Computed values

crystal; symmetry; case; functional; remark; conduction-band effective mass [m₀]
RbBe2BO3F2; #155; ε_[0001] = -2%, uniaxial; GGA-PBEsol; -; 0.54
ZnGa2S2Se2; #35; -; GGA-PBE; -; 0.16
HfWO5; #107; -; LAK; -; 0.51
Bi2S3; -; 2D slab, strained +1% along both in-plane axes; r²SCAN; -; 0.16
half-Heusler TiCoAs; #216; -; r2SCAN+rVV10; -; 2.58
ordered TlCl0.5Br0.5; #99; in the unit cell of Cs2ClBr; AM05; -; 0.71
WMoS2Se2; P-6m2; -; SCAN; doubtful; 0.40
SnPbHf2O6; #38; -; r²SCAN; -; 0.36
Li2AgF3; #12; -; GGA-PBE; -; 0.70
ordered Ga0.25Al0.75N; #215; -; LDA; -; 0.40
InGaAl2O6; Cm; +1% uniaxial strain along [100]; RPBE; -; 0.30
ScVAs2Br2; #6; -; LDA; doubtful; 1.94